{"formula": "Ag2AuNpCl8", "sg": "P-1, #2", "xc": "r2SCAN+rVV10", "volume per atom [A^3/atom]": 25.6}